Simulation summary

Calculations on the reaction CCHCHCHC* → CHCHC* + CHC* on Ir(100) with rev-vdW-DF2 (remark: not checked against measurements) yield a ΔE of reaction with adsorbates at infinite separation of -0.04 eV.